monoclinic ZnGaInO$_4$ in P2/m, #10, oxygen–aluminum complex ($\mathrm{O_{i}}$–$\mathrm{Al_{Zn}}$), ordered cations, ground-state configuration in each charge state by r2SCAN (remark: not checked against measurements) -> lowest eigenvalue of the elastic dipole tensor in charge state +1, with the Fermi level at the VBM (positive for lattice expansion) 5.9 eV, intermediate principal component of the defect elastic dipole in charge state +1, Fermi energy at the valence-band maximum, positive for a defect that expands the host 7.7 eV, maximum principal elastic dipole, charge +1, E$_F$ − E$_{VBM}$ = 0 (positive for expansion) 15.6 eV